PET-OMat-S (machine-learned potential) gives BiRuO3 (R3c) a V/N of 12.4 Å³/atom.
DFT-LDA predicts that NbMoS4 (R3m) (+0.8% uniaxial strain along [1-100]) has a V/N of 17.4 Å³/atom.